First-principles data

With LAK on r2SCAN geometries, we obtain for an O atom (of a hydroxyl; neighbours Zn at 2.00 Å (which has 3 O), Zn at 2.04 Å (5 O); H at 0.968 Å; 0.97 Å from the defect) at interstitial H (charge -1; as a hydroxyl; nearest metals Zn at 2.5 Å, Zn at 2.5 Å, Zn at 3.2 Å, Ga at 3.6 Å and In at 3.6 Å) in amorphous InGaZnO4 of low density (4.75 g/cm³) (remark: such values missed their lab check; a learned potential made the glass; metals trap two of the electrons, and in HSE06 such forms are almost never as stable as charge +1) a NQCC C_Q for ¹⁷O of -7.13 MHz and a quadrupole asymmetry parameter η of 0.31. With r2SCAN, we obtain for an O atom (bonded to 1 In, 1 Ga and 1 Zn; 3.49 Å from the defect) at an O vacancy (charge 0; the missing O was bonded to 1 In, 1 Ga and 1 Zn; nearest metals Ga at 1.7 Å, In at 1.8 Å, Zn at 2.5 Å, Zn at 3.3 Å and Zn at 3.5 Å) in amorphous In-Ga-Zn-O (In:Ga:Zn = 1:3:6) (remark: not checked against measurements; a learned potential made the glass; with the core hole its sign may differ) an initial-state ΔBE(O 1s) vs. the O mean in the defect-free film of -0.71 eV and an O 1s BE shift (initial state only, same atom, defective minus pristine) of -0.04 eV. Calculations on the reaction Si-CH3 + H2 → Si-H + CH4 of one molecule with one Si-CH3 bond in organosilicate glass (SiCOH) with two methyl groups to three Si (modelled as Si27C18O45H54) (at one 1.83 Å bond picked for a low transition state, with the attacked Si bonded to 3 O and 1 C, and the leaving C to 3 H and 1 Si at angles of 110°, 111° and 113° to the bond) with r2SCAN+rVV10 (remark: the glass is a bond-switching model) yield a zero-point energy correction to the pre-reaction complex energy (relative to the free gas and the empty glass) of 0.06 eV and a change in zero-point energy on reaction, from the free gas and the empty glass to the reacted glass and the free by-product of 0.18 eV. With TASK on r2SCAN geometries, we obtain for ZnO (P63mc) with Ge on 2.78% of the Zn sites (1.2×10²¹ cm⁻³) (periodic array of neutral dopants, at the undoped r2SCAN lattice, no spin-orbit coupling) (remark: not checked against measurements) a band velocity at the Fermi surface normalized to the undoped band's (corrected for the dopant array's band folding) of 0.99, a Fermi-surface spectral weight of the unfolded band of 89 %, a Ge-derived fraction of the band at the Fermi level E_F of 4.9 % and a band weight on replaced host atom (undoped, at FS) of 1.2 %. Calculations on gas-phase ligand exchange between Ta(CH3)3Cl2 and Si2H6 to form TaH(CH3)3Cl and SiH3SiH2Cl with transition-state theory with Eckart tunneling on PBE0-D3(BJ)//ωB97X-D3(BJ) (remark: not checked against measurements) yield a log₁₀[k_∞(100 °C)/(cm³ molec⁻¹ s⁻¹)] of -28.9, a log₁₀[k_∞(200 °C)/(cm³ molec⁻¹ s⁻¹)] of -25.9, a log₁₀[k_∞(300 °C)/(cm³ molec⁻¹ s⁻¹)] of -23.8 and a log₁₀[k_∞(400 °C)/(cm³ molec⁻¹ s⁻¹)] of -22.4. With LDA, we obtain for wurtzite Al0.75Sc0.25N containing 16.7 at.% gallium relative to total cations ((0001) growth plane, 0% biaxial strain, one quasi-random Al28Sc12Ga8N48 simulation cell, free of domain walls) (remark: not checked against measurements) an elastic constant C11 of 321 GPa, an elastic constant C12 of 153 GPa, an elastic constant C13 of 133 GPa, an elastic constant C33 of 247 GPa and an elastic constant C44 of 96 GPa. With HSE06 on r2SCAN geometries, we obtain for a Zn atom (bonded to 4 O; 2.11 Å from the defect) at an O vacancy (charge 0; the missing O was bonded to 2 In and 2 Zn; nearest metals In at 1.6 Å, Zn at 1.8 Å, Zn at 2.1 Å, In at 2.3 Å and Ga at 3.7 Å) in amorphous In-Ga-Zn oxide (In:Ga:Zn = 5:1:6) (remark: such values missed their lab check; a learned potential made the glass) an electric quadrupole interaction constant C_Q(⁶⁷Zn) of -7.1 MHz. Calculations on an interstitial B atom in beta-Si3N4 (P63/m, No. 176) (defect charge +1, conc. 1E20 cm-3, w/o free-carrier scattering, directional avg.) with PBEsol (partly with r2SCAN force constants) + T-matrix and Boltzmann transport (remark: the same calculation in r2SCAN missed its lab check on dopants that give free carriers; the defect's scattering is probably a little low; this method makes the pure crystal's conductivity far too high) yield a lattice thermal conductivity at room temperature with defect scattering from force-constant changes only (defect mass neglected) of 87.2 W m-1 K-1. With HSE06, we obtain for an O vacancy near the interface of monoclinic-phase HfO2(001) on an amorphous SiO2 layer (m-HfO2, 3.4 Å from interface 1, 3×Hf coordination) (remark: one site in one model; a metastable level; a nearby site is lower; a lower state of another sort isn't counted; this method missed its lab check) a CTL (+1/0) relative to the m-HfO2 VBM of 4.07 eV, an E_C(m-HfO2) − E(+1/0) of 1.61 eV, a thermodynamic transition level ε(+1/0) relative to the valence band maximum of amorphous SiO2 of 4.62 eV and a trap depth below the conduction band of amorphous SiO2, +1/0 transition of 2.85 eV. Calculations on the band of the S-H stretch of SH2 bonded to Zn (mixed with the S-H stretch of SH bonded to Zn; the highest in wavenumber of 6 such; one mode per cell) on one-third dissociated H2S monolayer on zinc-blende ZnS(110) (one molecule per surface Zn, fragments SH and H) (in-plane cell area of 1.2 nm²) with PBEsol yield a harmonic vibrational wavenumber ν̃ of 2574 cm^-1. With r2SCAN-D4//ωB97X-D3(BJ), we obtain for electron-impact cracking of TiCl2Br2 gas to TiClBr2⁺ + Cl + 2e⁻ (remark: not checked against measurements) a thermochemical reaction threshold ΔE(0 K) of 12.62 eV. Calculations on the reaction Si-CH3 + CH3OH → Si-OCH3 + CH4 of one molecule with one Si-CH3 bond in a-SiCN:H with 39 at.% H (modeled as Si36N22C28H54) (one site chosen for a low-lying product: 1.86 Å bond, attacked Si with 1 H, 2 N and 1 C neighbors, leaving C with 3 H and 1 Si neighbors, angles to the bond 105°, 107° and 120°) with PBE0-D3(BJ) on r2SCAN+rVV10 geometries (remark: not checked against measurements; the glass is a bond-switching model) yield a pre-reactive complex energy relative to the separated reactants (free molecule and empty glass) of -0.40 eV. Calculations on Cu at the Σ3 (112)[1-10] symmetric tilt grain boundary in fcc Ir (substituting on the most open Ir site, one solute atom per 0.72 nm²) with r2SCAN (remark: this method missed its lab check) yield an impurity segregation energy with respect to the substitutional position in bulk Ir (negative = attractive) of -0.09 eV. With PBEsol, we obtain for H at the Cu(111)/α-quartz SiO2(0001) coincidence interface with O-terminated SiO2 (1 solute per 0.66 nm², 4:1 surface unit cell match, twist angle 0°, SiO2 strain 2.8% and 2.8%) (remark: the same calculation in r2SCAN missed its lab check; an idealized interface, with no sites tried inside the SiO2; the conductor would break within itself first; the bare oxygen-rich face may have a lower form) a solute-induced change in the work of separation per solute atom in the Rice-Wang model, solute on the Cu side after fracture (negative = embrittling) of 0.14 eV. Calculations on a freestanding (100)-oriented antipolar Pbca HfO2 thin film with a thickness of 2 cation layers (indexed with a = 10.0 Å, b = 5.2 Å, c = 5.0 Å, no adsorbates) with HSE06 on r2SCAN+rVV10 geometries (remark: not checked against measurements) yield a surface energy per unit area (mean of both faces) of 1.78 J m-2, an excess energy over the monoclinic bulk crystal (space group P21/c) of 1517.2 meV per cation, a parent bulk phase energy with the monoclinic (P21/c) bulk set to zero of 57.8 meV per cation and an absolute vacuum-level difference between the two surfaces of 0.00 eV. Calculations on MoO2Cl2 adsorbed on a full inhibitor layer of diethyl sulfide (bound by Et2S → C2H5S* + C2H5*; 2.6 per nm²), less one molecule per cell, on clean Mo(110) (A = 1.54 nm² per cell) with transition-state theory on rev-vdW-DF2//r2SCAN+rVV10 (remark: not checked against measurements; the reference layer relaxed to a lower form; with estimated vibrations) yield an Arrhenius desorption activation energy of the intact molecule at 400 °C of 3.95 eV, a log10 of the rate constant for non-dissociative desorption in s⁻¹ at 250 °C of -19.9, a log10 of the rate constant for non-dissociative desorption in s⁻¹ at 400 °C of -11.4 and a log10 of the rate constant for non-dissociative desorption in s⁻¹ at 550 °C of -6.0.